Computed values

With DFT (r2SCAN), we obtain for Ti3Ir2Zn (P4/mmm) a Bader partial charge averaged over Ti sites of 1.43 e, a Bader partial charge averaged over Ir sites of -1.70 e and a Bader partial charge averaged over Zn sites of -0.87 e. With DFT (r2SCAN), we obtain for InCuRbF6 (Imma) a net magnetic moment μ of 0.00 μB/atom. Calculations on Mo2InScO8 (P-3m1) with r2SCAN+U yield a Bader partial charge averaged over Sc sites of 2.20 e, a Bader partial charge averaged over In sites of 0.94 e, a Bader partial charge averaged over Mo sites of 2.78 e and a Bader partial charge averaged over O sites of -1.09 e. With DFT (r2SCAN), we obtain for Pt3Mg (I4/mmm) an imaginary part of the interband dielectric function at 3 eV of 14 and an imaginary part of the interband dielectric function at 5 eV of 5.4. With DFT (r2SCAN), we obtain for Sr3Rh2Zn (R-3c) a shear modulus of 20.9 GPa, a Young's modulus (Y) of 54.5 GPa, a Poisson's ratio ν of 0.31, a crystallographic density D_x of 5.34 g cm⁻³, a bulk modulus (K) of 45.5 GPa and a universal elastic anisotropy index of 0.65. Calculations on ZnGa5O8 (F-43m) with DFT (r2SCAN) yield a Bader partial charge averaged over Zn sites of 1.29 e, a Bader partial charge averaged over Ga sites of 1.88 e and a Bader partial charge averaged over O sites of -1.34 e. Calculations on Zr3Ru (P4/mmm) with DFT (r2SCAN) yield a bulk resistivity times mean free path along the axis where the product is largest of 15.6 ×10⁻¹⁶ Ω m². Calculations on HoNdGeCl2 (P3m1) with r2SCAN+rVV10 yield an energy spacing of the two uppermost valence bands of 0.00 eV. With DFT (r2SCAN), we obtain for MgVO5As (P212121) a Mg-site V_zz of -3.51 ×10²¹ V/m², an EFG asymmetry parameter η at the Mg site of 0.55, a magnitude of the Mg quadrupole coupling constant of 16.9 MHz, a max. NQR freq. (Mg) of 4.81 MHz, a V-site V_zz of 9.80 ×10²¹ V/m² and an EFG asymmetry parameter η at the V site of 0.30. Calculations on ordered Ba0.5Sr0.5In3 (P-6m2) with DFT (r2SCAN) yield a number of electrons in occupied 5p states per Ba atom of 5.9, a barium 5p band centre (filled states only, Fermi level at zero) of -13.58 eV, a number of electrons in occupied 5s states per In atom of 1.3, an indium 5s band centre (filled states only, Fermi level at zero) of -4.78 eV, a number of electrons in occupied 5p states per In atom of 2.1 and an indium 5p band centre (filled states only, Fermi level at zero) of -2.39 eV. Calculations on YbPdO3 (Cmcm) with DFT (r2SCAN) yield a Pd–O nearest-neighbor distance of 1.98 Å and an Yb–O nearest-neighbor distance of 2.26 Å. Calculations on BiGaNi5 (P4/mmm) with DFT (r2SCAN) yield a Ni-3d N(E_F) per eV per Ni atom of 0.57, a Ga-4s N(E_F) per eV per Ga atom of 0.023, a Ga-4p N(E_F) per eV per Ga atom of 0.19, a Bi-6s N(E_F) per eV per Bi atom of 0.028 and a Bi-6p N(E_F) per eV per Bi atom of 0.23. With r2SCAN+rVV10, we obtain for C18H10O3S3 (P-1) an energy spacing of the two uppermost valence bands of 0.10 eV. With DFT (r2SCAN), we obtain for OsAgNaCl6 (P-31c) a magnitude of the Os spin magnetic moment with spin-orbit coupling of 1.08 μB. With DFT (r2SCAN), we obtain for Ga2Cu4Sr3 (C2/m) a computed E_g of 0.00 eV. With r2SCAN+U shifted to the HSE06 gap, we obtain for HfCoF6 (R-3) a static refractive index n(0) of 1.48, a high-frequency dielectric constant ε_∞ of 2.19, a refractive index at 589 nm of 1.49, a long-wavelength Δn of 0.002, an optical birefringence at 589 nm of 0.002 and an Abbe value of 75.